Simulation summary

Formula & Space group & Method & Interband imaginary permittivity ε″ at 3 eV & Interband imaginary permittivity ε″ at 5 eV \\
\hline
colusite Cu₁₃Ge₃WS₁₆ & - & r2SCAN meta-GGA & 6.0 & 6.8 \\
Y₂Rh₅CuSi₂ & P4/mbm, tetragonal & r2SCAN meta-GGA & 12 & 9.0 \\